Simulation summary

intermetallic NbTiFe (Imma, orthorhombic) by MACE-MPA-0 (machine-learned potential) (remark: doubtful: it relaxed to a cell whose proportions differ from the given one's by over 8%) → formation energy per atom -0.11 eV atom⁻¹
BaCaSe2 (P63/mmc) by HSE06 → formation energy per atom -2.20 eV atom⁻¹
CsCd₂GaSe₄ (cesium cadmium gallium selenide) (I4̄2m, tetragonal) by LDA → formation energy per atom -0.64 eV atom⁻¹
KNCO (R3m, rhombohedral) by SevenNet-0 (machine-learned potential) → formation energy per atom -1.08 eV atom⁻¹
intermetallic MgTiRhIn (F4̄3m, cubic) by PET-OMAD-S (machine-learned potential) → formation energy per atom -0.38 eV atom⁻¹
Ca3Hf3Sb2P4 (P-1) by HSE06 → formation energy per atom -1.17 eV atom⁻¹
CdHg₃Tl₄Cl₄ (cadmium mercury thallium chloride) (I4̄2m, tetragonal) by PET-OMat-S (machine-learned potential) → formation energy per atom -0.73 eV atom⁻¹
YZrB₄ (yttrium zirconium boride) (P6/mmm, hexagonal), (1,1) superlattice by r²SCAN+rVV10 → formation energy per atom -0.88 eV atom⁻¹
CaTi₂S₅ (calcium titanium sulfide) (C2, monoclinic) by PBEsol → formation energy per atom -1.41 eV atom⁻¹
Y₆C₃SeS₂ (C2/m, monoclinic) by rev-vdW-DF2 (remark: doubtful: it includes the strain energy of another functional's geometry) → formation energy per atom -1.41 eV atom⁻¹
K2HgGeSe4 (I-42m) by HSE06 → formation energy per atom -0.80 eV atom⁻¹
Ba₃Zr₂SnO₉ (barium zirconium tin oxide) (P3̄m1, trigonal) by PBEsol → formation energy per atom -3.04 eV atom⁻¹